First-principles data

## InVO4 in Cmcm, No. 63
G0W0+BSE results
Eb^exc of the direct-exciton ground state: 1.076 eV
first bright exciton energy EX: 4.317 eV
index of refraction at 589 nm (excitons included): 2.026

## MgTeO4 in I-4
HSE06+BSE results
Eb^exc of the direct-exciton ground state: 2.930 eV
first bright exciton energy EX: 2.999 eV

## Ba2AlNbO6 in Fm-3m
HSE06+BSE results
Eb^exc of the direct-exciton ground state: 0.785 eV
index of refraction at 589 nm (excitons included): 2.264

## BN in P-6m2
HSE06+BSE results
Eb^exc of the direct-exciton ground state: 0.683 eV
first bright exciton energy EX: 5.123 eV
index of refraction at 589 nm (excitons included): 2.179
measured: BN (hexagonal, P63/mmc): exciton binding energy 130 meV; BN (zincblende, F-43m): refractive index 2.117 (nominally at 540-590 nm)